DFT results

At the r²SCAN level, orthorhombic PtZn₂ (#63) shows an absorptive part of the interband relative permittivity at 3 eV of 8.5 and an absorptive part of the interband relative permittivity at 5 eV of 8.4. According to r²SCAN, tetragonal NbPd₁₄Zr (#123) has an absorptive part of the interband relative permittivity at 0.5 eV of 66, an absorptive part of the interband relative permittivity at 0.75 eV of 47, an absorptive part of the interband relative permittivity at 1 eV of 32, an absorptive part of the interband relative permittivity at 1.25 eV of 28, an absorptive part of the interband relative permittivity at 1.5 eV of 38 and an absorptive part of the interband relative permittivity at 2 eV of 31. According to r²SCAN, cubic Cu₆MgO₈ (#225) has an absorptive part of the interband relative permittivity at 3 eV of 6.9 and an absorptive part of the interband relative permittivity at 5 eV of 2.7. At the r²SCAN level, tetragonal PdRh₂Sb (#139) shows an absorptive part of the interband relative permittivity at 3 eV of 11 and an absorptive part of the interband relative permittivity at 5 eV of 8.5. At the r²SCAN level, monoclinic AgSi₂Sr₂ (#12) shows an absorptive part of the interband relative permittivity at 0.5 eV of 11, an absorptive part of the interband relative permittivity at 0.75 eV of 6.8, an absorptive part of the interband relative permittivity at 1 eV of 15, an absorptive part of the interband relative permittivity at 1.25 eV of 13, an absorptive part of the interband relative permittivity at 1.5 eV of 12 and an absorptive part of the interband relative permittivity at 2 eV of 10. According to r²SCAN, Pd4CuAu4 (I4/mmm) has an absorptive part of the interband relative permittivity at 3 eV of 9.9 and an absorptive part of the interband relative permittivity at 5 eV of 4.9. At the r²SCAN level, Nb6WMo (Amm2) shows an absorptive part of the interband relative permittivity at 3 eV of 20 and an absorptive part of the interband relative permittivity at 5 eV of 22. According to r²SCAN, Y2CoB10 (Pbam) has an absorptive part of the interband relative permittivity at 3 eV of 12 and an absorptive part of the interband relative permittivity at 5 eV of 8.3. According to r²SCAN, Ca2YCu (P4mm) has an absorptive part of the interband relative permittivity at 0.5 eV of 45, an absorptive part of the interband relative permittivity at 0.75 eV of 60, an absorptive part of the interband relative permittivity at 1 eV of 31, an absorptive part of the interband relative permittivity at 1.25 eV of 21, an absorptive part of the interband relative permittivity at 1.5 eV of 14 and an absorptive part of the interband relative permittivity at 2 eV of 9.9. At the r²SCAN+rVV10 level, Ba2Ag2Br (R-3m) shows an absorptive part of the interband relative permittivity at 0.5 eV of 9.6, an absorptive part of the interband relative permittivity at 0.75 eV of 16, an absorptive part of the interband relative permittivity at 1 eV of 11, an absorptive part of the interband relative permittivity at 1.25 eV of 12, an absorptive part of the interband relative permittivity at 1.5 eV of 9.2 and an absorptive part of the interband relative permittivity at 2 eV of 9.3. At the r²SCAN level, tetragonal AsCaPd (#109) shows an absorptive part of the interband relative permittivity at 0.5 eV of 49, an absorptive part of the interband relative permittivity at 0.75 eV of 15, an absorptive part of the interband relative permittivity at 1 eV of 15, an absorptive part of the interband relative permittivity at 1.25 eV of 6.5, an absorptive part of the interband relative permittivity at 1.5 eV of 10 and an absorptive part of the interband relative permittivity at 2 eV of 13. At the r²SCAN level, tetragonal IrRu₄Zr₅ (#123) shows an absorptive part of the interband relative permittivity at 3 eV of 18 and an absorptive part of the interband relative permittivity at 5 eV of 14. At the r²SCAN level, orthorhombic Pr₂SnZn₅ (#63) shows an absorptive part of the interband relative permittivity at 3 eV of 17 and an absorptive part of the interband relative permittivity at 5 eV of 7.6. According to r²SCAN, Y4Pt5Cu (C2/m) has an absorptive part of the interband relative permittivity at 3 eV of 14 and an absorptive part of the interband relative permittivity at 5 eV of 7.1. At the r²SCAN level, monoclinic CaPt₂Sn₂ (#11) shows an absorptive part of the interband relative permittivity at 3 eV of 6.3 and an absorptive part of the interband relative permittivity at 5 eV of 6.5. According to r²SCAN, orthorhombic IrLa₄Ru (#65) has an absorptive part of the interband relative permittivity at 3 eV of 13 and an absorptive part of the interband relative permittivity at 5 eV of 6.7.